Simulation summary

zinc-blende SiC (111) surface
functional: r2SCAN+rVV10
remark: may be polar
surface energy: 4.48 J/m2
experiment: SiC (phase not stated): mean surface energy 2.8 J/m² (ceramic)